diamond cubic Si (space group Fd$\bar{3}$m), $\mathrm{C_{Si}}$-$\mathrm{Bi_{Si}}$ pair, charge 0, spin 1/2, about C3v symmetry, nucleus: Bi with 1 C at 2.60 Å and 3 Si at 2.65 Å, part of the defect, 2.6 Å from the atom with the most spin
functional: HSE06
remark: the isotropic part lacks core polarization
principal ²⁰⁹Bi hyperfine value (smallest in size): 7212 MHz
principal ²⁰⁹Bi hyperfine value (middle in size): 7212 MHz
principal ²⁰⁹Bi hyperfine value (largest in size): 7292 MHz